Computed values

Within DFT-PBEsol, Mg replacing Li (Mg_Li) (site 2 of 2) in hexagonal LiO in P6₃/mmc, no. 194 (1 in 16) is found to have a total magnetization of the cell of 1 Bohr magnetons and a maximum local spin moment of 0.140 Bohr magnetons. InGa2P2Sb in Cm was studied in RS-DDH, where its computed max. energy gap near EF equals 1.018 eV and its computed energy gap between occupied and unoccupied states equals 1.018 eV. tetragonal indium bismuth telluride (In₃BiTe₄) in I4/mmm, no. 139 was studied in DFT-PBEsol, where its E_form equals -0.24 eV per atom. Within HISS, a sheet of InNbO3 is found to have a computed max. energy gap near EF of 3.561 eV and a computed energy gap between occupied and unoccupied states of 3.561 eV.